{"compound": "Ba3Sn11", "space_group": "Immm", "method": "r²SCAN", "average Bader volume of Ba [Å3]": 29.8, "average Bader volume of Sn [Å3]": 32.8}
{"compound": "Ni3Zn5", "space_group": "#139", "method": "r²SCAN", "average Bader volume of Ni [Å3]": 12.4, "average Bader volume of Zn [Å3]": 11.9}
{"compound": "Mg4Pt3Ag", "space_group": "#166", "method": "r²SCAN", "average Bader volume of Mg [Å3]": 5.3, "average Bader volume of Pt [Å3]": 28.2, "average Bader volume of Ag [Å3]": 22.4}
{"compound": "CsHoZnSe3", "space_group": "#63", "method": "r²SCAN+rVV10", "average Bader volume of Cs [Å3]": 37.2, "average Bader volume of Ho [Å3]": 15.7, "average Bader volume of Zn [Å3]": 14.1, "average Bader volume of Se [Å3]": 36.2}
{"compound": "GdCu6", "space_group": "Pnma", "method": "r²SCAN", "average Bader volume of Gd [Å3]": 16.4, "average Bader volume of Cu [Å3]": 13.7}
{"compound": "SrCoRhP2", "space_group": "I-4m2", "method": "r²SCAN", "average Bader volume of Sr [Å3]": 18.4, "average Bader volume of Co [Å3]": 12.1, "average Bader volume of Rh [Å3]": 17.2, "average Bader volume of P [Å3]": 20.4}
{"compound": "YAu2Sn", "space_group": "#194", "method": "r²SCAN", "average Bader volume of Y [Å3]": 15.6, "average Bader volume of Au [Å3]": 24.8, "average Bader volume of Sn [Å3]": 23.4}
{"compound": "Ca3F7", "space_group": "#12", "method": "r²SCAN", "average Bader volume of Ca [Å3]": 11.4, "average Bader volume of F [Å3]": 13.3}
{"compound": "Sc3HfP4", "space_group": "#65", "method": "r²SCAN", "average Bader volume of Sc [Å3]": 10.5, "average Bader volume of Hf [Å3]": 13.2, "average Bader volume of P [Å3]": 25.8}
{"compound": "BaRhPdSb2", "space_group": "#129", "method": "r²SCAN", "average Bader volume of Ba [Å3]": 25.6, "average Bader volume of Rh [Å3]": 21.8, "average Bader volume of Pd [Å3]": 22.5, "average Bader volume of Sb [Å3]": 25.2}
{"compound": "BaTiCuAs2", "space_group": "I-4m2", "method": "r²SCAN", "average Bader volume of Ba [Å3]": 27.3, "average Bader volume of Ti [Å3]": 11.6, "average Bader volume of Cu [Å3]": 15.5, "average Bader volume of As [Å3]": 29.2}
{"compound": "BiGaCrO5", "space_group": "#15", "method": "r²SCAN+U", "average Bader volume of Bi [Å3]": 17.2, "average Bader volume of Ga [Å3]": 8.6, "average Bader volume of Cr [Å3]": 6.9, "average Bader volume of O [Å3]": 12.7}
{"compound": "Sc6InAl3", "space_group": "#11", "method": "r²SCAN", "average Bader volume of Sc [Å3]": 13.9, "average Bader volume of In [Å3]": 35.2, "average Bader volume of Al [Å3]": 30.6}
{"compound": "MgTi2Co2", "space_group": "#127", "method": "r²SCAN", "average Bader volume of Mg [Å3]": 6.4, "average Bader volume of Ti [Å3]": 11.1, "average Bader volume of Co [Å3]": 21.7}
{"compound": "Ca2(HF)2(AsF6)(HF2)2F", "space_group": "#95", "method": "r²SCAN", "average Bader volume of Ca [Å3]": 11.4, "average Bader volume of As [Å3]": 4.9, "average Bader volume of H [Å3]": 0.9, "average Bader volume of F [Å3]": 14.6}
{"compound": "Sc4SnSiN", "space_group": "#63", "method": "r²SCAN", "average Bader volume of Sc [Å3]": 11.7, "average Bader volume of Sn [Å3]": 38.8, "average Bader volume of Si [Å3]": 35.6, "average Bader volume of N [Å3]": 13.7}
{"compound": "La3Rh2Ga4", "space_group": "#12", "method": "r²SCAN", "average Bader volume of La [Å3]": 23.5, "average Bader volume of Rh [Å3]": 22.4, "average Bader volume of Ga [Å3]": 21.5}
{"compound": "ZnMn2F6", "space_group": "#136", "method": "r²SCAN+U", "average Bader volume of Zn [Å3]": 8.7, "average Bader volume of Mn [Å3]": 10.1, "average Bader volume of F [Å3]": 14.1}
{"compound": "AgHg3As2Cl3", "space_group": "C2/c", "method": "r²SCAN+rVV10", "average Bader volume of Ag [Å3]": 23.8, "average Bader volume of Hg [Å3]": 25.7, "average Bader volume of As [Å3]": 22.4, "average Bader volume of Cl [Å3]": 28.4}
{"compound": "BaCaMgSbP", "space_group": "#36", "method": "r²SCAN+rVV10", "average Bader volume of Ba [Å3]": 30.6, "average Bader volume of Ca [Å3]": 15.2, "average Bader volume of Mg [Å3]": 7.4, "average Bader volume of Sb [Å3]": 52.5, "average Bader volume of P [Å3]": 44.6}
{"compound": "CsReF6", "space_group": "#148", "method": "r²SCAN", "average Bader volume of Cs [Å3]": 35.5, "average Bader volume of Re [Å3]": 10.1, "average Bader volume of F [Å3]": 16.3}
{"compound": "Np2BrF6", "space_group": "#12", "method": "r²SCAN+U", "average Bader volume of Np [Å3]": 16.9, "average Bader volume of Br [Å3]": 32.0, "average Bader volume of F [Å3]": 13.2}
{"compound": "Y5Al3", "space_group": "#140", "method": "r²SCAN", "average Bader volume of Y [Å3]": 19.9, "average Bader volume of Al [Å3]": 37.1}
{"compound": "SrZrWO6", "space_group": "P-31c", "method": "r²SCAN", "average Bader volume of Sr [Å3]": 17.8, "average Bader volume of Zr [Å3]": 10.2, "average Bader volume of W [Å3]": 8.6, "average Bader volume of O [Å3]": 15.8}
{"compound": "Ni2IrAu", "space_group": "#123", "method": "r²SCAN", "average Bader volume of Ni [Å3]": 10.2, "average Bader volume of Ir [Å3]": 15.8, "average Bader volume of Au [Å3]": 17.0}
{"compound": "Cs2AuZnO", "space_group": "#11", "method": "r²SCAN+rVV10", "average Bader volume of Cs [Å3]": 35.4, "average Bader volume of Au [Å3]": 33.2, "average Bader volume of Zn [Å3]": 16.5, "average Bader volume of O [Å3]": 18.0}
{"compound": "petzite Ag3AuTe2", "method": "r²SCAN", "average Bader volume of Ag [Å3]": 19.7, "average Bader volume of Au [Å3]": 23.2, "average Bader volume of Te [Å3]": 30.6}
{"compound": "Hf6GeBi2", "space_group": "#189", "method": "r²SCAN", "average Bader volume of Hf [Å3]": 18.4, "average Bader volume of Ge [Å3]": 22.8, "average Bader volume of Bi [Å3]": 31.4}
{"compound": "Zr13Pt2", "space_group": "#2", "method": "r²SCAN", "average Bader volume of Zr [Å3]": 21.0, "average Bader volume of Pt [Å3]": 29.0}
{"compound": "BaGa2Po4", "space_group": "I422", "method": "r²SCAN+rVV10", "average Bader volume of Ba [Å3]": 29.9, "average Bader volume of Ga [Å3]": 19.0, "average Bader volume of Po [Å3]": 46.9}
{"compound": "YAgTeSe", "space_group": "#4", "method": "r²SCAN+rVV10", "average Bader volume of Ag [Å3]": 22.3, "average Bader volume of Y [Å3]": 15.6, "average Bader volume of Te [Å3]": 37.2, "average Bader volume of Se [Å3]": 31.7}
{"compound": "Y2IrSn4", "space_group": "#38", "method": "r²SCAN", "average Bader volume of Y [Å3]": 17.6, "average Bader volume of Ir [Å3]": 26.4, "average Bader volume of Sn [Å3]": 28.1}